Computed values

compound & space group & method & result \\
\hline
CuInSiSe4 & I-4 & r2SCAN+rVV10 & mean phonon frequency (Cu) 120 cm-1; mean phonon frequency (In) 123 cm-1; mean phonon frequency (Si) 360 cm-1; mean phonon frequency (Se) 153 cm-1 \\
teepleite (Na$_{2}$[B(OH)$_{4}$]Cl) & - & r2SCAN meta-GGA & mean phonon frequency (Na) 177 cm-1; mean phonon frequency (H) 1721 cm-1; mean phonon frequency (B) 850 cm-1; mean phonon frequency (O) 471 cm-1; mean phonon frequency (Cl) 150 cm-1 \\
alpha-EuB$_{2}$O$_{4}$ & - & r2SCAN meta-GGA & mean phonon frequency (Eu) 99 cm-1; mean phonon frequency (B) 901 cm-1; mean phonon frequency (O) 510 cm-1 \\
Cd4 Se3 Te1 & P$\bar{4}$3m & r2SCAN+rVV10 & mean phonon frequency (Cd) 98 cm-1; mean phonon frequency (Te) 113 cm-1; mean phonon frequency (Se) 145 cm-1 \\